Computed values

- magnesium mercury zinc sulfide (Mg2HgZnS4) (space group I-42m): r2SCAN+rVV10 a-axis lattice thermal conductivity at room temperature (r2SCAN, phonon BTE) 4.20 W m-1 K-1, κph(300 K) parallel to b from the Peierls–Boltzmann equation at the r²SCAN level 4.20 W m-1 K-1, c-axis phonon thermal conductivity κph at room temperature (Boltzmann transport equation, r²SCAN meta-GGA) 2.81 W m-1 K-1, mean free path above which phonons carry half of the heat at room temperature (Boltzmann transport, r²SCAN) 21.7 nm, lattice contribution to the thermal conductivity at room temperature (directional average, single isotope per element, r2SCAN + BTE) 3.81 W m-1 K-1, Γ_4ph/Γ_total of heat-carrying phonons at room temperature (r2SCAN, BTE) 26.0 %
- MgSnAsP (space group I212121): DFT-r2SCAN a-axis lattice thermal conductivity at room temperature (r2SCAN, phonon BTE) 12.81 W m-1 K-1, κph(300 K) parallel to b from the Peierls–Boltzmann equation at the r²SCAN level 13.38 W m-1 K-1, c-axis phonon thermal conductivity κph at room temperature (Boltzmann transport equation, r²SCAN meta-GGA) 13.88 W m-1 K-1, mean free path above which phonons carry half of the heat at room temperature (Boltzmann transport, r²SCAN) 217.9 nm, lattice contribution to the thermal conductivity at room temperature (directional average, single isotope per element, r2SCAN + BTE) 13.78 W m-1 K-1, Γ_4ph/Γ_total of heat-carrying phonons at room temperature (r2SCAN, BTE) 8.5 %
- Cu2ZnSiTeS3 (space group Pmn21): DFT-r2SCAN a-axis lattice thermal conductivity at room temperature (r2SCAN, phonon BTE) 5.43 W m-1 K-1, κph(300 K) parallel to b from the Peierls–Boltzmann equation at the r²SCAN level 5.12 W m-1 K-1, c-axis phonon thermal conductivity κph at room temperature (Boltzmann transport equation, r²SCAN meta-GGA) 6.92 W m-1 K-1, mean free path above which phonons carry half of the heat at room temperature (Boltzmann transport, r²SCAN) 186.1 nm, lattice contribution to the thermal conductivity at room temperature (directional average, single isotope per element, r2SCAN + BTE) 5.92 W m-1 K-1, Γ_4ph/Γ_total of heat-carrying phonons at room temperature (r2SCAN, BTE) 12.8 %
- Ag2ZnSiTe4 (space group I-4): DFT-r2SCAN a-axis lattice thermal conductivity at room temperature (r2SCAN, phonon BTE) 1.28 W m-1 K-1, κph(300 K) parallel to b from the Peierls–Boltzmann equation at the r²SCAN level 1.28 W m-1 K-1, c-axis phonon thermal conductivity κph at room temperature (Boltzmann transport equation, r²SCAN meta-GGA) 1.20 W m-1 K-1, mean free path above which phonons carry half of the heat at room temperature (Boltzmann transport, r²SCAN) 60.2 nm, lattice contribution to the thermal conductivity at room temperature (directional average, single isotope per element, r2SCAN + BTE) 1.27 W m-1 K-1, Γ_4ph/Γ_total of heat-carrying phonons at room temperature (r2SCAN, BTE) 23.5 %
- NaGaGe2O6 (space group C2/c): DFT-r2SCAN a-axis lattice thermal conductivity at room temperature (r2SCAN, phonon BTE) 3.00 W m-1 K-1, κph(300 K) parallel to b from the Peierls–Boltzmann equation at the r²SCAN level 3.32 W m-1 K-1, c-axis phonon thermal conductivity κph at room temperature (Boltzmann transport equation, r²SCAN meta-GGA) 4.53 W m-1 K-1, mean free path above which phonons carry half of the heat at room temperature (Boltzmann transport, r²SCAN) 18.8 nm, lattice contribution to the thermal conductivity at room temperature (directional average, single isotope per element, r2SCAN + BTE) 3.68 W m-1 K-1, Γ_4ph/Γ_total of heat-carrying phonons at room temperature (r2SCAN, BTE) 15.3 %
- lanthanum molybdenum oxide (La6MoO12) (space group R-3): DFT-r2SCAN a-axis lattice thermal conductivity at room temperature (r2SCAN, phonon BTE) 2.73 W m-1 K-1, κph(300 K) parallel to b from the Peierls–Boltzmann equation at the r²SCAN level 2.73 W m-1 K-1, c-axis phonon thermal conductivity κph at room temperature (Boltzmann transport equation, r²SCAN meta-GGA) 3.42 W m-1 K-1, mean free path above which phonons carry half of the heat at room temperature (Boltzmann transport, r²SCAN) 38.1 nm, lattice contribution to the thermal conductivity at room temperature (directional average, single isotope per element, r2SCAN + BTE) 2.96 W m-1 K-1, Γ_4ph/Γ_total of heat-carrying phonons at room temperature (r2SCAN, BTE) 6.3 %
- CdAlSbTe (space group R3m): DFT-r2SCAN a-axis lattice thermal conductivity at room temperature (r2SCAN, phonon BTE) 9.76 W m-1 K-1, κph(300 K) parallel to b from the Peierls–Boltzmann equation at the r²SCAN level 9.76 W m-1 K-1, c-axis phonon thermal conductivity κph at room temperature (Boltzmann transport equation, r²SCAN meta-GGA) 7.01 W m-1 K-1, mean free path above which phonons carry half of the heat at room temperature (Boltzmann transport, r²SCAN) 60.0 nm, lattice contribution to the thermal conductivity at room temperature (directional average, single isotope per element, r2SCAN + BTE) 9.03 W m-1 K-1, Γ_4ph/Γ_total of heat-carrying phonons at room temperature (r2SCAN, BTE) 20.0 %
- Ba2ZnS3 (space group Pnma): DFT-r2SCAN a-axis lattice thermal conductivity at room temperature (r2SCAN, phonon BTE) 1.29 W m-1 K-1, κph(300 K) parallel to b from the Peierls–Boltzmann equation at the r²SCAN level 2.12 W m-1 K-1, c-axis phonon thermal conductivity κph at room temperature (Boltzmann transport equation, r²SCAN meta-GGA) 1.46 W m-1 K-1, mean free path above which phonons carry half of the heat at room temperature (Boltzmann transport, r²SCAN) 29.9 nm, lattice contribution to the thermal conductivity at room temperature (directional average, single isotope per element, r2SCAN + BTE) 1.63 W m-1 K-1, Γ_4ph/Γ_total of heat-carrying phonons at room temperature (r2SCAN, BTE) 6.0 %